Computed values

compound  space group  system  theory  result
Al3As2Sb  P3m1  (10-10) in-plane biaxial strain of +1.5%  DFT-LDA  lowest optical phonon at the zone centre (negative if imaginary) 54.95 cm⁻¹
barium silicide (Ba2Si)  Fm-3m  -  DFT (PBE)  lowest optical phonon at the zone centre (negative if imaginary) 75.18 cm⁻¹
aluminum indium gold antimonide (AlInAu2Sb4)  P222  -  PET-OMat-S (machine-learned potential)  lowest optical phonon at the zone centre (negative if imaginary) -33.41 cm⁻¹
Ge7Si  Amm2  +4.5% [001]/[100] shear strain  DFT (PBE)  lowest optical phonon at the zone centre (negative if imaginary) 58.41 cm⁻¹
KInHf2O6  P4/mmm  -  SevenNet-0 (machine-learned potential)  lowest optical phonon at the zone centre (negative if imaginary) -151.4 cm⁻¹
Ta3NbC3Si  Immm  -  PET-OMAD-S (machine-learned potential)  lowest optical phonon at the zone centre (negative if imaginary) 39.51 cm⁻¹
Pb2SbVO6  Amm2  -  DFT (PBE)  lowest optical phonon at the zone centre (negative if imaginary) -78.82 cm⁻¹
sodium silver oxide (NaAgO)  F-43m  (001) in-plane biaxial strain of -1%  PET-MAD-S 1.6 (machine-learned potential)  lowest optical phonon at the zone centre (negative if imaginary) 138.9 cm⁻¹
potassium lithium selenide (KLiSe)  P4/nmm  -  PBE+D4  lowest optical phonon at the zone centre (negative if imaginary) 91.62 cm⁻¹; mean electronic relative permittivity 4.051; long-wavelength refractive index (mean over directions) 2.013; birefringence (extraordinary less ordinary index) -0.050
Ag6BiSbO8  P2  -  MACE-MPA-0 (machine-learned potential)  lowest optical phonon at the zone centre (negative if imaginary) -31.95 cm⁻¹
Nb3Li2S6Te  Amm2  -  PET-OMAD-S (machine-learned potential)  lowest optical phonon at the zone centre (negative if imaginary) 45.26 cm⁻¹
1T-TiSe2  P-3m1  -3.6% (0001) biaxial strain, out-of-plane dimension fixed  DFT-LDA  lowest optical phonon at the zone centre (negative if imaginary) 147.7 cm⁻¹
indium aluminum nitride (InAlN2)  P3m1  (0001) in-plane biaxial strain of +1.6%  CHGNet 0.3.0+D3(BJ) (machine-learned potential)  lowest optical phonon at the zone centre (negative if imaginary) 125.0 cm⁻¹
Li2ClBr  P3m1  (0001) in-plane biaxial strain of +2%  r2SCAN meta-GGA  lowest optical phonon at the zone centre (negative if imaginary) 65.63 cm⁻¹; mean electronic relative permittivity 2.514
indium aluminum antimonide (InAl2Sb3)  P3m1  -  DFT-LDA  lowest optical phonon at the zone centre (negative if imaginary) 36.62 cm⁻¹
6H-SiC  -  -  GFN1-xTB (tight binding)  lowest optical phonon at the zone centre (negative if imaginary) 123.2 cm⁻¹